First-principles data

| Crystal | Space group | System | Theory | Result |
|---|---|---|---|---|
| (100) Co<sub>3</sub>PtPd<sub>2</sub> surface | C2/m | 16.4 Å film | r2SCAN meta-GGA | mean distance to the nearest neighbour 2.527 Å; distance between the film's outermost nuclei 14.67 Å; shortest distance between two atoms 2.441 Å |
| Ti<sub>2</sub>CSb | R-3m | - | HSE06 hybrid DFT | calculated band gap 0.0 eV |